First-principles data

## Zn2Pt2GeO8 (C2/m), temperature: 300
Boltzmann equation in r²SCAN results
BTE-calculated mean phonon thermal conductivity κ_ph at 300 K using the r²SCAN functional: 24.66 W m⁻¹ K⁻¹
lattice thermal conductivity along the least conductive direction at 300 K (r2SCAN): 7.95 W m⁻¹ K⁻¹
κ_L,max/κ_L,min (r2SCAN, 300 K): 4.2
mode-averaged phonon linewidth normalized by frequency at 300 K with the r2SCAN meta-GGA: 1.0 %
fractional contribution of intermode tunnelling to κ_ph at T = 300 K from the phonon Boltzmann equation in r2SCAN: 0.95 %

## CaMg2Se3 (P-3m1), temperature: 300, grain: 20
Boltzmann equation in r²SCAN+rVV10 results
BTE-calculated mean phonon thermal conductivity κ_ph at 300 K using the r²SCAN functional: 5.83 W m⁻¹ K⁻¹
minimum principal component of κ_ph(300 K) from the BTE at the r²SCAN level: 5.55 W m⁻¹ K⁻¹
anisotropy factor κ_lat(max)/κ_lat(min) at T = 300 K from the BTE with the r2SCAN meta-GGA: 1.15
mean phonon Γ/ω at 300 K (r2SCAN BTE): 2.52 %
fractional contribution of intermode tunnelling to κ_ph at T = 300 K from the phonon Boltzmann equation in r2SCAN: 4.22 %
mean phonon thermal conductivity κ_ph at 300 K and 20 nm grain size calculated using r2SCAN with van der Waals corrections: 2.8 W m⁻¹ K⁻¹

## ZnMgCl4 (I4_1cd), temperature: 300
Boltzmann equation in r²SCAN results
BTE-calculated mean phonon thermal conductivity κ_ph at 300 K using the r²SCAN functional: 0.32 W m⁻¹ K⁻¹
minimum principal component of κ_ph(300 K) from the BTE at the r²SCAN level: 0.28 W m⁻¹ K⁻¹
anisotropy factor κ_lat(max)/κ_lat(min) at T = 300 K from the BTE with the r2SCAN meta-GGA: 1.39
mode-averaged phonon linewidth normalized by frequency at 300 K with the r2SCAN meta-GGA: 5.1 %
r2SCAN coherence fraction κ_C/(κ_P + κ_C) at 300 K: 61 %

## ZnSi3ON4 (C2/m), temperature: 300, grain: 20
Boltzmann equation in r²SCAN results
BTE-calculated mean phonon thermal conductivity κ_ph at 300 K using the r²SCAN functional: 33.47 W m⁻¹ K⁻¹
minimum principal component of κ_ph(300 K) from the BTE at the r²SCAN level: 18.70 W m⁻¹ K⁻¹
anisotropy factor κ_lat(max)/κ_lat(min) at T = 300 K from the BTE with the r2SCAN meta-GGA: 2.58
mean phonon Γ/ω at 300 K (r2SCAN BTE): 0.69 %
fractional contribution of intermode tunnelling to κ_ph at T = 300 K from the phonon Boltzmann equation in r2SCAN: 0.94 %
average lattice thermal conductivity at 300 K for a grain size of 20 nm (r2SCAN): 8.2 W m⁻¹ K⁻¹

## RbSnBi (C2221), temperature: 300
Boltzmann equation in r²SCAN results
BTE-calculated mean phonon thermal conductivity κ_ph at 300 K using the r²SCAN functional: 0.27 W m⁻¹ K⁻¹
minimum principal component of κ_ph(300 K) from the BTE at the r²SCAN level: 0.25 W m⁻¹ K⁻¹
anisotropy factor κ_lat(max)/κ_lat(min) at T = 300 K from the BTE with the r2SCAN meta-GGA: 1.09
mean phonon Γ/ω at 300 K (r2SCAN BTE): 4.53 %
fractional contribution of intermode tunnelling to κ_ph at T = 300 K from the phonon Boltzmann equation in r2SCAN: 14.28 %

## MgCd3Te8 (R-3), temperature: 300
Boltzmann equation in r²SCAN+rVV10 results
BTE-calculated mean phonon thermal conductivity κ_ph at 300 K using the r²SCAN functional: 0.88 W m⁻¹ K⁻¹
minimum principal component of κ_ph(300 K) from the BTE at the r²SCAN level: 0.83 W m⁻¹ K⁻¹
anisotropy factor κ_lat(max)/κ_lat(min) at T = 300 K from the BTE with the r2SCAN meta-GGA: 1.09
mean phonon Γ/ω at 300 K (r2SCAN BTE): 4.88 %
fractional contribution of intermode tunnelling to κ_ph at T = 300 K from the phonon Boltzmann equation in r2SCAN: 17.87 %

## AlAsO4 (Cmmm), temperature: 300
Boltzmann equation in r²SCAN results
BTE-calculated mean phonon thermal conductivity κ_ph at 300 K using the r²SCAN functional: 48.98 W m⁻¹ K⁻¹
minimum principal component of κ_ph(300 K) from the BTE at the r²SCAN level: 25.68 W m⁻¹ K⁻¹
anisotropy factor κ_lat(max)/κ_lat(min) at T = 300 K from the BTE with the r2SCAN meta-GGA: 2.69
mean phonon Γ/ω at 300 K (r2SCAN BTE): 0.78 %
fractional contribution of intermode tunnelling to κ_ph at T = 300 K from the phonon Boltzmann equation in r2SCAN: 0.70 %

## BeSiN2 (P-4m2), temperature: 300, grain: 2
Boltzmann equation in r²SCAN results
BTE-calculated mean phonon thermal conductivity κ_ph at 300 K using the r²SCAN functional: 271.51 W m⁻¹ K⁻¹
minimum principal component of κ_ph(300 K) from the BTE at the r²SCAN level: 173.10 W m⁻¹ K⁻¹
anisotropy factor κ_lat(max)/κ_lat(min) at T = 300 K from the BTE with the r2SCAN meta-GGA: 1.85
mean phonon Γ/ω at 300 K (r2SCAN BTE): 0.13 %
fractional contribution of intermode tunnelling to κ_ph at T = 300 K from the phonon Boltzmann equation in r2SCAN: 0.03 %
r2SCAN-BTE mean phonon thermal conductivity κ_ph at 300 K with 2 nm grains: 5.54 W m⁻¹ K⁻¹

## Ru6Ba10O31 (P31m), temperature: 300
Boltzmann equation in r²SCAN results
remark: without scattering by spins
BTE-calculated mean phonon thermal conductivity κ_ph at 300 K using the r²SCAN functional: 1.03 W m⁻¹ K⁻¹
minimum principal component of κ_ph(300 K) from the BTE at the r²SCAN level: 1.03 W m⁻¹ K⁻¹
anisotropy factor κ_lat(max)/κ_lat(min) at T = 300 K from the BTE with the r2SCAN meta-GGA: 1.00

## InCd6Sb4I3 (R3), temperature: 300, grain: 50
Boltzmann equation in r²SCAN+rVV10 results
BTE-calculated mean phonon thermal conductivity κ_ph at 300 K using the r²SCAN functional: 0.63 W m⁻¹ K⁻¹
minimum principal component of κ_ph(300 K) from the BTE at the r²SCAN level: 0.60 W m⁻¹ K⁻¹
anisotropy factor κ_lat(max)/κ_lat(min) at T = 300 K from the BTE with the r2SCAN meta-GGA: 1.07
mean phonon Γ/ω at 300 K (r2SCAN BTE): 6.08 %
fractional contribution of intermode tunnelling to κ_ph at T = 300 K from the phonon Boltzmann equation in r2SCAN: 23.48 %
r2SCAN-BTE mean phonon thermal conductivity κ_ph at 300 K with 50 nm grains: 0.410 W m⁻¹ K⁻¹

## PtI2 (Pnnm), temperature: 300
Boltzmann equation in r²SCAN+rVV10 results
remark: relaxed again to an a axis 6% shorter than its try's
BTE-calculated mean phonon thermal conductivity κ_ph at 300 K using the r²SCAN functional: 2.11 W m⁻¹ K⁻¹
minimum principal component of κ_ph(300 K) from the BTE at the r²SCAN level: 0.36 W m⁻¹ K⁻¹
anisotropy factor κ_lat(max)/κ_lat(min) at T = 300 K from the BTE with the r2SCAN meta-GGA: 15.74
mean phonon Γ/ω at 300 K (r2SCAN BTE): 3.48 %
fractional contribution of intermode tunnelling to κ_ph at T = 300 K from the phonon Boltzmann equation in r2SCAN: 2.62 %

## CaTeO3 (Pnma), temperature: 300
Boltzmann equation in r²SCAN results
BTE-calculated mean phonon thermal conductivity κ_ph at 300 K using the r²SCAN functional: 4.68 W m⁻¹ K⁻¹
minimum principal component of κ_ph(300 K) from the BTE at the r²SCAN level: 4.54 W m⁻¹ K⁻¹
anisotropy factor κ_lat(max)/κ_lat(min) at T = 300 K from the BTE with the r2SCAN meta-GGA: 1.08
mode-averaged phonon linewidth normalized by frequency at 300 K with the r2SCAN meta-GGA: 2.1 %
fractional contribution of intermode tunnelling to κ_ph at T = 300 K from the phonon Boltzmann equation in r2SCAN: 7.13 %